Computed values

HISS predicts that the (100) surface of SrHN in Cmcm (12.9 Å film) has an ionization potential of 3.10 eV.
DFT-LDA gives an indium atom occupying a lanthanum lattice site (InLa) (site 1 of 4) in H-type lanthanum pyrosilicate in P-1, triclinic (substituted fraction x = 1/8) (remark: doubtful: it includes the strain energy of another functional's geometry) a substitution energy of 6.56 eV.
SevenNet-0 (machine-learned potential) predicts that neutral zinc on the aluminum site (ZnAl) (next to 4 Ag, 3 Al and 5 Zn) in Ag₃Al₄Zn₄ in P-1, triclinic (33-atom host supercell, chemical potentials taken from the elemental phases) has a formation energy of -0.04 eV.
GGA-PBEsol gives Co8CN3 in C2/m a volume of 8.8 Å³/atom.
revTPSS predicts that neutral potassium on the sodium site (KNa) in KNaS in P4/nmm, tetragonal (24-atom host supercell, chemical potentials taken from the elemental phases) (remark: doubtful: it includes the strain energy of another functional's geometry) has a formation energy of 0.65 eV.
GGA-PBEsol predicts that the (010) surface of LaTaN2O in P21/m (3.9 Å film) has an electron affinity of 1.66 eV.
HSE06 hybrid DFT gives the (1 1 0) facet of Pt₅Ti₃ in P4/mmm, tetragonal (4.7 Å thin film) a work function of 4.50 eV.
MACE-MPA-0 (machine-learned potential) predicts that the (110) surface of TiCu2Ga in Fm-3m (4.2 Å film) has a surface energy of 1.26 J/m2.
DFT-LDA predicts that the (010) surface of CsClF2 in Pnnm (7.6 Å film) has a theoretical band gap of 3.90 eV.
PET-OMat-S (machine-learned potential) gives neutral interstitial rhodium (Rhᵢ) in La₆RhZn₂ in P-62m, hexagonal (27-atom host supercell, chemical potentials taken from the elemental phases) a formation energy of -1.17 eV.
HSE06 hybrid DFT predicts that the neutral carbon vacancy (VC) (next to 3 Hf and 3 Ta) in C₇Hf₅Ta₂ in P-1, triclinic (28 atoms per supercell) has a density of states within about 0.4 eV of the Fermi level of 0.174 states/eV per atom.
HSE06 hybrid DFT predicts that the (1 0 0) facet of AlCo₂Zr₂ in P4/mbm, tetragonal (6.9 Å thin film) has a theoretical band gap of 0.00 eV.
r2SCAN meta-GGA predicts that the (11-20) facet of Al₂C₂V₃W in P3m1, trigonal (7.3 Å thin film) has a work function of 3.94 eV.
r2SCAN meta-GGA predicts that Cu₂HgO₄ in I4₁/a, tetragonal has a theoretical widest gap near the Fermi level of 0.456 eV and a theoretical gap between filled and empty levels of 0.456 eV.
HSE06 hybrid DFT gives AgBr₂GaI₂ in P1, triclinic a lattice constant a of 6.573 Å, a lattice constant b of 6.617 Å and a lattice constant c of 7.123 Å.
r2SCAN meta-GGA predicts that Nb₂NiPt in I4/mmm, tetragonal has a density of states within about 0.4 eV of the Fermi level of 0.704 states/eV per atom.
GGA-PBEsol predicts that the (1 0 0) facet of CuFrO₂ in Cmcm, orthorhombic (5.5 Å thin film) has an ionization potential of 3.01 eV.
MS-PBEl predicts that L12 NbRu₃ in Pm-3m, cubic has a density of states within about 0.4 eV of the Fermi level of 1.075 states/eV per atom.
DFT-LDA predicts that a (010) slab of Al₂Ru₃Ti (around 13 Å thick, {110} surface in the parent cubic setting, substitutional Ag on the outermost Al sites) has a work function of 5.07 eV.
r2SCAN meta-GGA predicts that the (100) surface of ZrCuGeAs in P4/nmm (9.2 Å film) has a work function of 4.54 eV.
MACE-MPA-0 (machine-learned potential) gives SrMgZn3O5 in Cm (remark: doubtful: the cell and its end members may not have kept one structure) an energy of mixing from SrMg4O5 and SrZn4O5 in the C2/m structure of -14.77 meV/atom.
GGA-PBEsol predicts that a chlorine atom occupying an oxygen lattice site (ClO) in double perovskite Ba₂MgMoO₆ (substituted fraction x = 1/24) has a substitution energy of 3.21 eV.
optB88-vdW predicts that an arsenic atom occupying a selenium lattice site (AsSe) (site 7 of 7) in Mg₃Se₇Zn₄ in R3m, rhombohedral (substituted fraction x = 1/21) (remark: doubtful: it includes the strain energy of another functional's geometry) has a substitution energy of 2.98 eV.
GGA-PBEsol predicts that CeMg in Pm-3m, cubic (remark: doubtful) has a spin polarisation near the Fermi level of 64.78 % and a largest spin moment on one atom of 0.441 μB. As measured, it has an ordered moment of 1.85 μB (CsCl type, for Ce, 4.2 K).